Computed values

## Y$_2$AuZn intermetallic (space group Fm$\bar{3}$m), (110)-oriented surface, 10.0 Å slab
hybrid DFT (HSE06) results
density of electronic states g(E) within roughly 0.2 eV on either side of the Fermi level: 0.423 states/eV per atom

## ZrPtSi (zirconium platinum silicide) (space group P6$_3$mc)
hybrid DFT (HSE06) results
density of electronic states g(E) within roughly 0.2 eV on either side of the Fermi level: 0.184 states/eV per atom

## Ta2NbC3 (space group P-3m1)
DFT-PBEsol results
density of electronic states g(E) within roughly 0.2 eV on either side of the Fermi level: 0.318 states/eV per atom

## Pt$_2$Ni$_5$Ga$_2$ intermetallic (space group C2/m), (001)-oriented surface, 11.0 Å slab
DFT (r2SCAN) results
density of electronic states g(E) within roughly 0.2 eV on either side of the Fermi level: 1.338 states/eV per atom

## WMo$_4$Si$_3$ (tungsten molybdenum silicide) (space group I4/mcm), (101)-oriented surface, 10.9 Å slab
MVS results
density of electronic states g(E) within roughly 0.2 eV on either side of the Fermi level: 0.677 states/eV per atom

## HfGe (hafnium germanide) (space group Cmcm), (100)-oriented surface, 9.3 Å slab
DFT-PBEsol results
remark: doubtful
density of electronic states g(E) within roughly 0.2 eV on either side of the Fermi level: 0.649 states/eV per atom

## Cu$_2$InSn intermetallic (space group Pmmn)
DFT-PBEsol results
density of electronic states g(E) within roughly 0.2 eV on either side of the Fermi level: 0.341 states/eV per atom
VRH shear modulus G: 34.20 GPa
Hill Young's modulus E$_H$: 91.23 GPa
Poisson's ratio (Voigt–Reuss–Hill average): 0.334
speed of sound (longitudinal, polycrystalline): 4.077 km/s
transverse wave speed c$_T$ in a polycrystalline solid: 2.036 km/s

## Mg$_2$Au$_2$Ag$_3$ intermetallic (space group C2/m), (100)-oriented surface, 4.4 Å slab
MS0 results
density of electronic states g(E) within roughly 0.2 eV on either side of the Fermi level: 0.294 states/eV per atom

## AgAl intermetallic (space group Fd$\bar{3}$m), (001)-oriented surface, 8.0 Å slab
DFT-PBEsol results
density of electronic states g(E) within roughly 0.2 eV on either side of the Fermi level: 0.454 states/eV per atom

## Ru$_3$Pt$_2$Ni intermetallic (space group P3m1), (11$\bar{2}$0)-oriented surface, 6.8 Å slab
DFT-PBEsol results
density of electronic states g(E) within roughly 0.2 eV on either side of the Fermi level: 1.503 states/eV per atom

## Ti$_4$TaAl$_5$ intermetallic (space group P2/m)
r²SCAN+SOC results
density of electronic states g(E) within roughly 0.2 eV on either side of the Fermi level: 0.712 states/eV per atom

## CaLa$_4$Au$_5$ intermetallic (space group P4/mmm)
r²SCAN+SOC results
density of electronic states g(E) within roughly 0.2 eV on either side of the Fermi level: 0.708 states/eV per atom

## BaSr$_2$FeO$_5$ (barium strontium iron oxide), film with its surfaces parallel to the (010) planes, thickness ≈ 12 Å, indices referred to the ordered cell, S substituted for the outermost O
DFT (r2SCAN) results
remark: doubtful
density of electronic states g(E) within roughly 0.2 eV on either side of the Fermi level: 0.122 states/eV per atom
spin polarisation of the electronic states near the Fermi level: -4.06 %

## ScZrZn$_2$ intermetallic (space group P4/mmm), (110)-oriented surface, 4.6 Å slab
r²SCAN+SOC results
density of electronic states g(E) within roughly 0.2 eV on either side of the Fermi level: 1.385 states/eV per atom

## La$_3$Zn$_2$ intermetallic (space group I4/mmm), (101)-oriented surface, 7.3 Å slab
r²SCAN+rVV10 results
density of electronic states g(E) within roughly 0.2 eV on either side of the Fermi level: 0.925 states/eV per atom

## Rb$_4$Hg$_2$O (rubidium mercury oxide) (space group C2/m)
DFT (LDA) results
density of electronic states g(E) within roughly 0.2 eV on either side of the Fermi level: 0.372 states/eV per atom

## HfZrCoSi$_2$ (hafnium zirconium cobalt silicide) (space group C2/m)
DFT (r2SCAN) results
density of electronic states g(E) within roughly 0.2 eV on either side of the Fermi level: 0.635 states/eV per atom

## CaScTaIr$_2$ intermetallic (space group I$\bar{4}$m2), (100)-oriented surface, 4.3 Å slab
optB88-vdW results
density of electronic states g(E) within roughly 0.2 eV on either side of the Fermi level: 1.086 states/eV per atom

## CuSO$_4$ (space group P$\bar{4}$2c), (101)-oriented surface, 11.8 Å slab
DFT-PBEsol results
density of electronic states g(E) within roughly 0.2 eV on either side of the Fermi level: 0.334 states/eV per atom
max. atomic spin moment m$_s$: 0.546 μ_B

## La$_3$Ga$_2$Ge$_4$ (lanthanum gallium germanide) (space group C2/m), (110)-oriented surface, 12.0 Å slab
r²SCAN+SOC results
density of electronic states g(E) within roughly 0.2 eV on either side of the Fermi level: 0.344 states/eV per atom

## Cu$_2$Al$_5$ intermetallic, film with its surfaces parallel to the (101) planes, thickness of about 8 Å, with substitution of the outermost Cu by Co
DFT (r2SCAN) results
remark: doubtful
density of electronic states g(E) within roughly 0.2 eV on either side of the Fermi level: 0.334 states/eV per atom
max. atomic spin moment m$_s$: 1.677 μ_B

## Fe4Ni5, (100) film, about 11 Å thick ({110} on the underlying cubic axes), with Co for the outermost Fe
hybrid DFT (HSE06) results
density of electronic states g(E) within roughly 0.2 eV on either side of the Fermi level: 0.210 states/eV per atom
spin polarisation of the electronic states near the Fermi level: -8.68 %
max. atomic spin moment m$_s$: 3.347 μ_B

## Zn$_2$In$_3$ intermetallic, film with its surfaces parallel to the (100) planes, approximately 11 Å thick
DFT (LDA) results
density of electronic states g(E) within roughly 0.2 eV on either side of the Fermi level: 0.449 states/eV per atom

## CaCo$_2$P$_2$ (calcium cobalt phosphide) (space group P4/nmm), (100)-oriented surface, 3.8 Å slab
DFT-PBEsol results
density of electronic states g(E) within roughly 0.2 eV on either side of the Fermi level: 0.823 states/eV per atom
spin polarisation of the electronic states near the Fermi level: -35.92 %
max. atomic spin moment m$_s$: 0.965 μ_B

## LaBi$_3$ intermetallic (space group I4/mmm), (100)-oriented surface, 4.7 Å slab
DFT (LDA) results
density of electronic states g(E) within roughly 0.2 eV on either side of the Fermi level: 0.704 states/eV per atom

## Mn2Co2SiGe (space group P-6m2), (11-20) surface, 6.0 Å film
DFT (LDA) results
density of electronic states g(E) within roughly 0.2 eV on either side of the Fermi level: 1.056 states/eV per atom
spin polarisation of the electronic states near the Fermi level: -4.53 %
max. atomic spin moment m$_s$: 2.612 μ_B

## V2CS (space group R-3m), (11-20) surface, 6.1 Å film
DFT (LDA) results
density of electronic states g(E) within roughly 0.2 eV on either side of the Fermi level: 0.947 states/eV per atom
spin polarisation of the electronic states near the Fermi level: -6.51 %
max. atomic spin moment m$_s$: 0.628 μ_B

## C1b MnRhSb, (110)-oriented surface, 6.4 Å slab
DFT-PBEsol results
density of electronic states g(E) within roughly 0.2 eV on either side of the Fermi level: 0.955 states/eV per atom
max. atomic spin moment m$_s$: 3.852 μ_B

## Co$_3$Pt intermetallic (space group I4/mmm), (100)-oriented surface, 5.4 Å slab
DFT-PBEsol results
density of electronic states g(E) within roughly 0.2 eV on either side of the Fermi level: 1.591 states/eV per atom
spin polarisation of the electronic states near the Fermi level: -76.32 %
max. atomic spin moment m$_s$: 1.951 μ_B

## CaCu$_2$P$_2$ (calcium copper phosphide) (space group P4/nmm)
BEEF-vdW results
density of electronic states g(E) within roughly 0.2 eV on either side of the Fermi level: 0.321 states/eV per atom

## Hf$_8$Al intermetallic (space group I4/mmm)
TASK results
density of electronic states g(E) within roughly 0.2 eV on either side of the Fermi level: 0.770 states/eV per atom

## TaSn4S5Se5 (space group Cm), sheet, 1 layer
r²SCAN+rVV10 results
density of electronic states g(E) within roughly 0.2 eV on either side of the Fermi level: 0.109 states/eV per atom